Computed values

According to DFT-HSE06, ordered Ba0.5Sr0.5Rh2GeAs [Amm2] has a bulk modulus of 76 GPa. According to PET-OMAD-S+D3(BJ) (machine-learned potential), ordered In0.25Al0.75Sb [I-42m] has a volume of 29.4 Å³/atom. According to RPA@r2SCAN, PtZrGe [P-6m2] has a formation energy of -0.98 eV/atom. At the HSE06+D3(BJ) level, Hf2ZrS2Se4 [P3m1] shows a volume of 22.9 Å³/atom. According to PET-MAD-S 1.6+D3(BJ) (machine-learned potential), Al2CuAgSe4 [I-42m] has a shear modulus (Hill average) of 23.07 GPa, a Young's modulus (Hill average) of 61.96 GPa, an elastic constant C11 of 82.32 GPa, an elastic constant C12 of 57.71 GPa, an elastic constant C13 of 54.99 GPa and an elastic constant C33 of 91.00 GPa. At the DFT-PBEsol level, NbRbS3 [Amm2] shows a lattice constant a of 4.695 Å, a lattice constant b of 6.951 Å, a lattice constant c of 7.198 Å, a density of 3.881 g/cm³, a mean distance to the nearest neighbour of 2.501 Å and a mean distance from Nb to its 4 nearest neighbours of 2.335 Å. According to DFT-PBEsol, InSc2Y3N6 [C2/m] (remark: doubtful) has a mean electronic relative permittivity of 10.47 and a long-wavelength refractive index (mean over directions) of 3.235. According to rVV10, GaPdCaGe [R3m] has a density of states within about 0.2 eV of the Fermi level of 0.458 states/eV per atom and a mean Fermi velocity of 5.782 10⁵ m/s. According to DFT-HSE06, C49 ZrSi2 (uniaxially strained by +3% along [100], zero transverse strain) has a lowest optical phonon at the zone centre (negative if imaginary) of 145.5 cm⁻¹. According to DFT-r2SCAN, ordered Nb2W0.5Mo0.5 [P-3m1] has a density of 10.54 g/cm³, a mean distance to the nearest neighbour of 2.795 Å, a lattice constant a of 4.563 Å, a lattice constant c of 5.690 Å and a mean distance from the W site to its 8 nearest neighbours of 2.807 Å. According to SevenNet-l3i5 (machine-learned potential), Mo2HfSiC4 [P3m1] (remark: doubtful: it relaxed to a cell whose proportions differ from the given one's by over 8%) has a bulk modulus of 201 GPa. According to DFT-PBEsol, AgCu2Hf3 [Cmm2] has a volume of 17.2 Å³/atom. At the DFT-PBEsol level, zinc blende MgTe shows a shear modulus (Hill average) of 11.64 GPa, a Young's modulus (Hill average) of 31.57 GPa, an elastic constant C11 of 45.75 GPa, an elastic constant C12 of 31.86 GPa and an elastic constant C44 of 16.45 GPa. At the r2SCAN+rVV10 level, CuScCaTe3 [P2_1/m] (at the lattice parameters of SrScCuTe3) shows a calculated band gap of 0.44 eV. At the PET-OMAD-S (machine-learned potential) level, ordered Zr0.5Ti0.5Zn5 [C2/m] shows a transverse speed of sound in a polycrystal of 2.572 km/s and an elastic Debye temperature of 347.9 K. According to rVV10, Pt2TiS3Se3 [P3m1] ((0001)-plane biaxial strain: -3%) has a volume of 20.8 Å³/atom.